Simulation summary

| Formula | Space group | Case | Theory | Result |
|---|---|---|---|---|
| Bi2SeS2 | R-3m | Pb_{Bi} | r2SCAN+rVV10, against HSE06's band edges | E_C − E_D 1.04 eV; acceptor ionization energy ΔE_A from the valence band edge 0.30 eV; depth of the deepest CTL from the closest band edge 0.30 eV |
| Cs6Ti2O7 | P2_1/c | temperature: 300 | Boltzmann equation in PET-MAD, on a structure that the potential relaxed and DFT didn't | average phonon linewidth-to-frequency ratio at room temperature from the Boltzmann transport equation with a machine-learned interatomic potential 8.63 % |